First-principles data

According to r2SCAN meta-GGA, an H atom (neighbours Zn at 1.59 Å (which has 3 O), Zn at 1.68 Å (3 O); nearest O at 2.51 and 2.57 Å) at an O vacancy holding one H (charge 0; as H on metal; the missing O was bonded to 2 In and 2 Zn; nearest metals Zn at 1.7 Å, Zn at 1.7 Å, In at 2.7 Å, Ga at 3.0 Å and In at 3.2 Å) in melt-quenched amorphous InGaZnO4 (quench rate 270 K/ps) (remark: a learned potential made the glass; the structure isn't a minimum in HSE06; it may ionize in a larger cell; this form is never the stable one in HSE06) has a local s spin magnetization inside the PAW sphere of 0.003 electrons.